When the reaction SiHCl₃* → SiCl₃* + H* on Si-terminated NiSi₂(111) precovered with 7.8 CO per nm² (supercell area of 1.15 nm²) is calculated with r2SCAN+rVV10//rev-vdW-DF2 (remark: the same calculation in rev-vdW-DF2 missed its lab check on clean surfaces' barriers; the surface itself rearranges; the layer rearranges into a lower form than its reference; the layer has a lower arrangement that the search missed; counts from the reactant's rearranged layer; the top may be too high, as its layer is in a higher form than the reactant's; the layer is metastable; only an estimate, as no saddle converged), the Ea from the adsorbed reactant is 1.71 eV.
When (CH₃)₃CNH₂* → CH₃C(CH₂)(CH₃)NH₂* + H* on Rh(111) at a MeCp precoverage of 1.9 nm⁻² (supercell area of 1.57 nm²) is calculated with optB88-vdW//rev-vdW-DF2 (remark: the same calculation in rev-vdW-DF2 missed its lab check on clean surfaces' barriers), the Ea from the adsorbed reactant is 0.96 eV.